gaseous TaHCl2, name: dichlorohydridotantalum / G0W0@ωB97X-D3(BJ)//ωB97X-D3(BJ) (remark: not checked against measurements) / binding energy of occupied level 7 (counted from the highest, with levels of like energy grouped): 13.3 eV / binding energy of occupied level 8 (counted from the highest, with levels of like energy grouped): 14.5 eV / binding energy of occupied level 9 (counted from the highest, with levels of like energy grouped): 25.1 eV
product complex for the gas-phase abstraction reaction Ga(C₂H₅)₃ + NH₂ → Ga(CH₃CH)(C₂H₅)₂ + NH₃, doublet / r²SCAN-D4//ωB97X-D3(BJ) (remark: not checked against measurements) / enthalpy at 298 K relative to the separated reactants: -123.4 kJ/mol
the transition state of the gas-phase ligand exchange SiH(N(CH3)2)3 + AlCl3 → SiCl(N(CH3)2)3 + AlHCl2, singlet path / ωB97X-D3(BJ) / Si-H distance (breaking bond): 1.92 Å / Si-H Mayer bond order (breaking bond): 0.26 / Al-Cl distance (breaking bond): 2.19 Å / Al-Cl Mayer bond order (breaking bond): 0.81 / Si-Cl distance (forming bond): 2.53 Å / Si-Cl Mayer bond order (forming bond): 0.42
HfZrO4 in Pc, C on O's site next to interstitial H, on the O site with 2 Hf + 2 Zr neighbours at a mean 2.19 Å, net spin 1 μB at charge 0 and 0 μB at charge -1, in a metastable form at charge 0 / DD-r²SCAN + one-dimensional multiphonon theory with HSE06 coupling (remark: one charge is never the lowest (negative U); the host also self-traps holes; from an extrapolated curve; other routes probably dominate; such values missed their lab check badly, and real capture can be far faster) / direct multiphonon capture cross-section at 300 K (hole capture at charge -1): 6.4e-22 cm²
hydroxylated monoclinic HfO2(-111), with 2.3 terminal OH and 2.3 bridging OH per nm², N atom (bonded to 2 C and Al) of intact adsorbed Al(NMe2)3, coverage 0.76 per nm² / HSE06 ΔSCF on r²SCAN+rVV10 geometries (remark: its lab check passed, but had no case like this) / core-level N 1s binding energy (from the vacuum level of the adsorbate-free surface, calibrated to one measured line): 402.18 eV
bare W(110) surface, one impact of a neutral 50 eV Ar atom, incident at 75° from the normal, on a line that passes 1.79 Å from W at the top and 1.24 Å from W at the top, slab at 0 K, depths below the host's highest atom, negative above it / r²SCAN molecular dynamics (remark: one trajectory, not a mean) / kinetic energy of the slab (at 25.9 fs): 0.00 eV / kinetic energy of the slab (at 30.1 fs): 0.00 eV / kinetic energy of the slab (at 64 fs): 0.10 eV / kinetic energy of the slab (at 94 fs): 0.35 eV / kinetic energy of the slab (at 127.9 fs): 0.17 eV / kinetic energy of the slab (at 161.6 fs): 0.16 eV
the reaction Cu(hfac)(cod)(g) + SiH4(g) → Cu(s) + SiH3OC(CF3)(CHC(CF3)(O))(g) + cod(g) + 1/2 H2(g), cod: 1,5-cyclooctadiene, hfac: hexafluoroacetylacetonate / RPBE//rev-vdW-DF2 (remark: this method missed its lab check, putting depositions too far uphill) / electronic reaction energy: -0.28 eV / reaction free energy with each gas at 1 bar (200 °C): -0.77 eV / reaction free energy with each gas at 1 bar (300 °C): -0.87 eV / reaction free energy with each gas at 1 bar (400 °C): -0.98 eV
2H-MoTe₂ (space group P63/mmc) doped with 1.6×10²¹ cm⁻³ oxygen occupying 6.25% of the tellurium sites, bulk layered crystal, periodic array of neutral dopants, at the undoped r2SCAN+rVV10 lattice, no spin-orbit coupling / r²SCAN on r²SCAN+rVV10 geometries (remark: not checked against measurements) / calculated mean energy of the impurity band in the gap (above the valence band edge): 0.53 eV / calculated bottom of the impurity band in the gap (above the valence band edge): 0.22 eV / calculated top of the impurity band in the gap (above the valence band edge): 0.70 eV / filling of the impurity band in the gap: 0.0 % / share on O of the impurity band in the gap: 0.0 % / share on O's neighbors of the impurity band in the gap: 76 %
MgO₂Zn in Pmc2₁, no. 26, point defect N_O, an ordered alloy, on the 2a site with 2 Mg + 2 Zn neighbours at a mean 1.98 Å / DD-RSH-CAM (remark: the host's gap may be too wide; this method missed its lab check) / transition level above valence band (+3/0): 2.33 eV / transition level below conduction band (+3/0): 3.40 eV / transition level above valence band (0/-1): 3.88 eV / transition level below conduction band (0/-1): 1.85 eV
SiH₃CH₃* → SiH₂CH₃* + H* step on Si-terminated NbSi₂(101̄2) at a CH₃ precoverage of 7.8 nm⁻², 1.53 nm² cell / harmonic transition-state theory on optB88-vdW//rev-vdW-DF2 (remark: the same calculation in rev-vdW-DF2 missed its lab check on clean surfaces' barriers; the barrier may be far too high, as the path may not begin at the reactant's lowest pose; the surface itself rearranges; the layer rearranges into a higher form than its reference, and a lower one may exist; may include a further rebuilding of the surface; any barrier to entering the layer is left out) / log10 of the reaction probability per collision from the gas (300 °C, if the layer doesn't block it): -6.4
alpha-quartz O₂Si in P3₂21, no. 154, Mg_Si–Vac_O, net spin 0 μB at charge 0 and 1 μB at charge -1, in a metastable form at charge 0 / HSE06 (remark: it has rearranged away from the named sites; such values missed their lab check) / relaxation energy (charge 0, from the geometry of charge -1): 2.36 eV / relaxation energy (charge -1, from the geometry of charge 0): 2.92 eV
a free-standing (001) film of 6 cation layers cut from polar orthorhombic (Pca21) ZrO2, polar axis c, 1×2 cell, with 3 × (F⁻ added on the positive face and O replaced by F on the negative face) per 53 Å² cell / LDA on r²SCAN+rVV10 geometries (remark: not checked against measurements; it may have no barrier to the lower form; only metastable) / vacuum level at the polarization's positive face minus that at its negative face: -0.31 eV
near-interface H interstitial in HfO₂/Ge(001), 1.4 Å into the amorphous HfO2 from interface 2, the lower (001) face of Ge against HfO2, bonded to 1 O at charge +1, bonded to 2 Hf at charge -1, Fermi level at the VBM of Ge, against H2 molecules / HSE06 (remark: one site in one model; not checked against measurements) / formation energy (charge +1): -1.48 eV
C diffusion along the coincidence interface of Cu(111) with N-terminated wurtzite AlN(000-1), matched at 13:9 surface cells, rotated by 13.9°, AlN strained by -2.2% and -2.2% / PBEsol (remark: the same calculation in r2SCAN missed its lab check; an idealized interface; the cell's two interfaces act on each other across the thin layer) / migration barrier of the interstitial C (along [-101]): 0.67 eV / migration barrier of the interstitial C (along [1-21]): 0.67 eV
elementary step (CH₃)₂NNH₂* → CH₃N(CH₂)NH₂* + H* on the Ru(0001) surface precovered by 1.9 chd nm⁻², 1.59 nm² cell, chd: 1,3-cyclohexadiene / optB88-vdW//rev-vdW-DF2 (remark: the same calculation in rev-vdW-DF2 missed its lab check on clean surfaces' barriers; the clean surface's cell may differ in width) / energy of the transition state less that on the clean surface, both relative to the gas: 0.40 eV
interstitial H near the interface of SiO2 on relaxed Si0.25Ge0.75(001), 0.6 Å into the Si0.25Ge0.75 from interface 2, bonded to 2 Si at charge +1, bonded to 1 Si at charge -1 / r2SCAN (remark: one site in one model; one charge is only metastable; its rebonding leaves an atom further out short of a bond; the same calculation in HSE06 missed its lab check) / transition level above valence band of Si0.25Ge0.75 (0/-1): -0.22 eV
GaSb in F-43m, Cu on Ga's site at the Ga core of the 30° Shockley partial, Burgers vector 1/6⟨112⟩, line along ⟨110⟩, glide plane (111), core structure: glide set, with its core atoms paired along the line, one defect per 17.3 Å of line / r2SCAN (remark: this method missed its lab check in Si) / binding energy to the dislocation (positive if they attract, Fermi level at mid-gap, charge 0 at the core and -2 in the bulk): 0.08 eV / binding energy to the dislocation (positive if they attract, charge 0): 0.30 eV / binding energy to the dislocation (positive if they attract, charge -1): 0.12 eV / binding energy to the dislocation (positive if they attract, charge -2): -0.06 eV
interstitial O near the interface of amorphous HfO2 on amorphous In3GaZn2O8, 1.4 Å into the amorphous HfO2 from interface 2, bonded to 2 Hf + 1 O at charge 0, bonded to 2 Hf + 1 Zn at charge -2, Fermi level at the VBM of amorphous In3GaZn2O8, against O2 molecules / HSE06 (remark: one site in one model; the defect moves or rebonds away from this site; not converged with the cell's size; not checked against measurements) / formation energy (charge -1): 3.50 eV / formation energy (charge -2): 4.56 eV
gas-phase dissociative electron attachment e⁻ + CoCp(thf) → Co(thf)⁻ (as loosely held pieces) + Cp, thf: tetrahydrofuran / r²SCAN-D4//ωB97X-D3(BJ) (remark: not checked against measurements) / thermochemical threshold energy at 0 K: 2.88 eV
zincblende ZnS(110) surface with one H₂S adsorbed per surface Zn atom and 1/3 of the molecules dissociated to SH + H, band of the S-H stretch of hydrogen-bonded SH2 bonded to Zn (the higher in wavenumber of 2 such; one mode per cell) at the reacting site before the step S-H* + HfCl4 → S-HfCl3* + HCl, 1.2 nm² cell / PBEsol / mean length of the stretching bonds: 1.402 Å
hexagonal La₂O₃, point defect Fe_La, charge +3, spin 2, about C1 symmetry, nucleus: O with 1 Fe at 1.70 Å and 3 La at 2.65 to 2.94 Å, 1.7 Å from the atom with the most spin / r²SCAN on HSE06 geometries (remark: this charge is never the stable one; a lower, rearranged state exists; in a test radical the isotropic part was over 25% off the all-electron value) / isotropic ¹⁷O hyperfine coupling a: -11.3 MHz / axial ¹⁷O hyperfine coupling b (A∥ = a + 2b): 7.83 MHz
fluorinated anatase TiO2(101), with 10.3 F per nm², reaction Ti* + 4 F* + 4 SiI4(g) → Ti vacancy + TiI4(g) + 4 SiFI3(g) at a top Ti atom (originally bonded to 4 O and 2 F), 1.16 nm² cell / rev-vdW-DF2//r²SCAN+rVV10 (remark: r2SCAN+rVV10 missed its lab check on which materials etch) / overall reaction energy per atom removed: 2.07 eV
cubic Y2O3 in Ia-3, Co on Y's site, charge +2, spin 3, on the Y site with 6 O at a mean 2.28 Å, about C1 symmetry, nucleus: O with 4 Y at 2.20 to 2.37 Å, 5.39 Å from the atom with the most spin / r²SCAN on HSE06 geometries (remark: a lower, rearranged state exists) / quadrupole coupling eQVzz/h of ¹⁷O: 1.17 MHz / net spin on the atom (in its Voronoi cell): 0.083 electrons
amorphous InGaZnO_x (In/Ga/Zn molar ratio 2/1/3), In atom (bonded to 6 O; 3.99 Å from the defect) at an O vacancy (charge 0; the missing O was bonded to 1 In and 3 Zn; nearest metals In at 1.4 Å, Zn at 1.9 Å, Zn at 2.0 Å, Zn at 2.2 Å and Zn at 3.2 Å) / HSE06 on r²SCAN geometries (remark: such values missed their lab check, which had only other elements; a learned potential made the glass) / quadrupole coupling C_Q of ¹¹⁵In: 135 MHz